DFT results

| compound | space group | case | theory | remark | result |
|---|---|---|---|---|---|
| fivefold-coordinated site on ScF3(100) | - | top Sc atom (originally bonded to 5 F) carrying 2 Cl (the surface has 2 F fewer), 1.62 nm² surface cell | r²SCAN+rVV10 | a state may be metastable | Bader charge of the Sc atom 2.22 e; total Bader charge of the ligands -1.41 e; outward displacement of the Sc atom 0.03 Å; length of the Sc atom's shortest bond to the surface 1.97 Å; number of the Sc atom's remaining bonds to the surface 4 |
| gaseous ZrOCl2 | - | name: dichlorooxozirconium | ωB97X-D3(BJ) | - | Hirshfeld charge on the Zr atom 0.92 e; Hirshfeld charge on the O atom -0.44 e; Hirshfeld charge on each Cl atom -0.24 e |
| uncovered amorphous Al2O3 surface | - | reaction Al* + 3 HCOOH(g) → Al vacancy holding 3 H + Al(HCOO)3(g) at a top Al atom (originally bonded to 3 O), 1.11 nm² surface cell | rev-vdW-DF2//r²SCAN+rVV10 | r2SCAN+rVV10 missed its lab check on which materials etch; one patch of a glass that a learned potential made | overall reaction energy per atom removed -2.59 eV |
| PF* + * → F* + P* on Al/Ir-terminated IrAl(110), with * a surface site | - | - | harmonic transition-state theory on optB88-vdW//rev-vdW-DF2 | the same calculation in rev-vdW-DF2 missed its lab check on barriers; an adsorbate has partly split; the saddle has no imaginary mode on a rigid slab; the saddle is mainly another motion than the bond's breaking | log10 of the forward rate constant in s⁻¹ (200 °C) 10.6; log10 of the forward rate constant in s⁻¹ (300 °C) 11.0; log10 of the forward rate constant in s⁻¹ (400 °C) 11.3 |
| gas-phase reaction TaO(NH2)3 → TaO(NH2)2 + NH2 | - | - | PBE0-D3(BJ) | a structure keeps a stray imaginary mode | Ta-N distance to the leaving ligand in the reactant 1.983 Å; total Wiberg-Mayer bond order to the leaving ligand 1.00; relaxed force constant of the bond that breaks 364 N/m; Bader charge on the leaving ligand in the reactant -0.56 e; electronic dissociation energy to unrelaxed fragments 457 kJ/mol |
| titanium mononitride | Fm-3m, #225 | isolated 1.06 nm thick (100) slab, d = 5 ML, current parallel to [011], T = 300 K | RPBE on rescaled r²SCAN geometries | not checked against measurements | ballistic conductance per width 17.4 G₀/nm; ballistic conductance per cross-sectional area 1.26 ×10¹⁵ S/m²; ratio to the bulk's ballistic conductance per area 1.03; ratio to the bulk's conductivity (at the same constant relaxation time) 0.968 |
| dried amorphous SiO2, with strained, exposed Si and 1.4 free OH per nm² | - | reaction Mo(CO)6 → Mo(CO)5* + CO, 1.45 nm² cell | r²SCAN+rVV10 | one patch of a glass that a learned potential made; the slab has a lower form | Mo-O distance at the transition state (a bond that the reaction forms) 2.90 Å; Mo-C distance at the transition state (a bond that the reaction breaks) 2.96 Å; lower bound on the transition state's imaginary frequency 102 cm-1; zero-point correction to the transition-state energy (relative to the separated reactants) -0.02 eV |
| CH2C(C)C* → CH2CC* + C* on Ru(0001) | - | - | non-spin-polarized r²SCAN+rVV10//rev-vdW-DF2 in VASP | the same calculation in rev-vdW-DF2 missed its lab check; these minima needn't be the lowest | forward barrier from the local minimum just before the transition state 0.558 eV; reverse barrier from the local minimum just after the transition state 0.476 eV |
| interstitial oxygen just below the silicon-terminated (111) surface of C54-phase TiSi2 | - | axes a < b < c, the most weakly bound atom of an adsorbed layer of 10.3 O atoms/nm² (7 per cell), with the others left on the surface, most stable site up to 2.15 Å deep | rev-vdW-DF2 | this method missed its lab check on pure metals; the clean surface is partly reconstructed; metastable, as a structure with another adatom moved lies lower; reference state: metastable, as a structure with one of the layer's atoms under the surface lies lower | energy relative to O on the surface 0.57 eV |
| 3C-SiC | F-43m | vacancy of Si next to interstitial H, 3C polytype, charge 0, spin 3/2, about C3v symmetry | HSE06 | a state with opposed spins is lower; not HSE06's ground state | net spin on all the C atoms 2.76 electrons; net spin on all the H atoms 0.10 electrons; net spin on all the Si atoms 0.15 electrons |
| wurtzite AlN alloyed with B at 16.7% of the cation sites | - | (0001) layer under equibiaxial strain of -1%, one Al40B8N48 special quasi-random cell, domain-wall-free polarity inversion through the h-BN-like layered structure | LDA | not checked against measurements | switching barrier 410.3 meV per formula unit; energy of the reversed state relative to the start, with the dopants left in place 1.1 meV per formula unit |
| LaAu | Cmcm, #63 | DFT-r2SCAN optimised structure, a0 < c0 < b0 | HSE06 + Boltzmann transport with a constant mean free path | not checked against measurements | transverse orbital magnetoresistance Δρ/ρ (averaged over three axes, with field times mean free path at 100 T nm) 1.6 %; transverse orbital magnetoresistance Δρ/ρ (averaged over three axes, with field times mean free path at 1000 T nm) 43 %; longitudinal orbital magnetoresistance Δρ/ρ (averaged over three axes, with field times mean free path at 100 T nm) 0.73 %; longitudinal orbital magnetoresistance Δρ/ρ (averaged over three axes, with field times mean free path at 1000 T nm) 17 % |